First-principles data

## karrooite (magnesium dititanate) in Cmcm
DFT-HSE06 results
calculated width of the largest electronic gap close to EF: 4.483 eV
calculated E_LUMO − E_HOMO: 4.483 eV
measured: band gap 3.4 eV (pseudobrookite)

## AlAu2Ca(100) slab in Pnma, 3.7 Å film
DFT-HSE06 results
vacuum work function: 3.7 eV